DFT results

When the point defect Cd_Li in half-Heusler LiZnN (1 in 16) is calculated with PBE, the substitutional energy is 3.95 eV. We ran r2SCAN on the neutral point defect Ga_In in InGaAs₂ in P3m1 (36-atom cell) and found that its mean outward NN displacement Δr around the defect is -0.135 Å and its maximum host-atom displacement is 0.143 Å. When fcc LaH₃ is calculated with PBEsol (remark: doubtful), the electronic DOS in a window of about ±0.2 eV centered on the Fermi energy is 0.036 states/eV per atom. When NbW6 in C2/m is calculated with PET-OMat-S (machine-learned potential), the K0 is 276 GPa. When NaAlSi in Cmme (under -1% of biaxial strain in the (110) plane) is calculated with PBE, the electronic DOS in a window of about ±0.4 eV centered on the Fermi energy is 0.145 states/eV per atom. When a neutral Sb-on-Al antisite in InAlNSb in P3m1 (36-atom cell, from the pure elements) is calculated with PBE (remark: doubtful: it includes the strain energy of another functional's geometry), the E_f is 2.53 eV. When the point defect W_Hf in HfTiGe₂Si₂ in F222 (25% W) is calculated with PBE, the electronic DOS in a window of about ±0.4 eV centered on the Fermi energy is 0.320 states/eV per atom. We ran PBEsol on Nb₄AlC₃ MAX phase and found that its electronic DOS in a window of about ±0.4 eV centered on the Fermi energy is 0.295 states/eV per atom. We ran r2SCAN on the point defect Sn_C in BC8 C (1 in 32) (remark: doubtful: it includes the strain energy of another functional's geometry) and found that its substitutional energy is 10.40 eV. When the neutral point defect v_P in Al₄SbPAs₂ in Pm (32-atom cell, from the pure elements) is calculated with r2SCAN, the E_f is 4.70 eV. When Y₃TlZnAs₂P₂ in Cmm2 is calculated with PBE, the E_form is -0.80 eV per atom. We ran PBE+D3(BJ) on a 2D sheet of InGaSe₃ in R3m (1 layer) and found that its cleavage energy is 0.37 J m-2. When the (110) surface of TiNiSi in F-43m (5.9 Å film) is calculated with PBEsol, the vacuum work function is 4.26 eV. When CdZnSe₂ (11-20) in R3m (8.4 Å film) is calculated with revPBE+D3(BJ), the ionization potential is 5.62 eV. We ran optB88-vdW on SrZrBi₂ (11-20) in R-3m (6.5 Å film) and found that its vacuum work function is 3.80 eV. When the neutral point defect v_Se in NaCuSe in P4/nmm (24-atom cell) is calculated with PBEsol, the computed largest spacing between adjacent energy levels near the Fermi level is 0.827 eV and the computed gap between the highest occupied and lowest unoccupied levels is 0.827 eV.